Computed values

single W adatom on Mo(110) with Cr in a quarter of its top layer by PBEsol (remark: the added element's arrangement is assumed) -> adatom–surface-atom exchange energy -0.502 eV